Task: estimate the r2SCAN meta-GGA result for the 119Sn Mössbauer spectrum of BaInSn4 (Immm).
Answer: δIS (Sn, rel. to CaSnO3 or SnO2) 2.34 mm/s, Sn quadrupole splitting -0.86 mm/s, zz component of the Sn electric-field-gradient tensor in its principal axis system 9.36 ×10²¹ V/m² and tin electric field gradient (EFG) asymmetry parameter 0.83

Q: What does r2SCAN meta-GGA give for Ir8Ca3B6 (Fmmm)?
A: The D(EF) is 0.19 per eV per atom.